First-principles data

Task: estimate the LAK result for CsRbAl$_{2}$As$_{2}$O$_{7}$ (space group #44) (remark: doubtful: it includes the strain energy of another functional's geometry).
Answer: Cs$_{2}$Al$_{2}$As$_{2}$O$_{7}$–Rb$_{2}$Al$_{2}$As$_{2}$O$_{7}$ mixing energy (Imm2 endmembers as reference) 0.211 meV per atom